DFT-r2SCAN run on EuSiN2 (P21/c) finished: largest atomic moment = 6.74 μB, magnetisation = 1.51 T, lead of parallel spins over the best other order = 9 meV per magnetic atom
DFT-HSE06 run on KLuTe2 (P63/mmc, No. 194) finished: calculated band gap = 2.01 eV